First-principles data

Formula, Space group, Method, Result
triclinic C₁₅H₂₂AlNO, #2, r²SCAN+rVV10, shear modulus μ 4.3 GPa; Young modulus 11.4 GPa; Poisson ratio (ν) 0.33; calculated density 1.22 g/cc; modulus of hydrostatic compression 10.4 GPa; universal anisotropic index 3.9
tetragonal Cs₃Tl₂I₂Br₅, #139, r²SCAN+rVV10, closest Tl–Br contact distance 2.87 Å; closest Tl–I contact distance 3.10 Å; closest Cs–Br contact distance 3.78 Å
SrAlGeF, P4/nmm, r2SCAN, bulk elastic modulus 58 GPa
rhombohedral RbNdTeSe, #160, r²SCAN+rVV10, closest Nd–Se contact distance 3.00 Å; closest Nd–Te contact distance 3.17 Å; closest Rb–Se contact distance 3.47 Å
monoclinic CdC₄O₄·2H₂O, #14, r²SCAN+rVV10 shifted to the HSE06 gap, index of refraction at 589 nm almost perpendicular to the ab-plane 1.55; b-axis refractive index at 589 nm 2.01; n(589 nm) at 5° from the a axis 2.02
hexagonal Zr₆BSb₂, #189, r2SCAN, reflectance trough wavelength 460 nm; reflectance at the dip 38 %
ScCr3O9, Cc, r²SCAN+U, Sc 3d orbital occupancy per atom 1.1; occupied Sc 3d band center relative to the valence band maximum -4.41 eV; Cr 3d orbital occupancy per atom 3.9; occupied Cr 3d band center relative to the valence band maximum -4.71 eV; O 2p orbital occupancy per atom 4.7; occupied O 2p band center relative to the valence band maximum -3.91 eV
monoclinic La₂SnI₈, #12, r²SCAN+SOC, spin splitting ΔEVB 0.00 meV; k-linear spin-splitting coefficient of the valence band 0.00 eV Å; energy separation of the spin-split conduction bands 0.00 meV; conduction band spin splitting parameter αc 0.00 eV Å